Formula	Space group	Method	Volume [Å³/atom]
monoclinic LuSc<sub>5</sub>Ta<sub>2</sub>O<sub>14</sub>	C2	PBEsol	11.6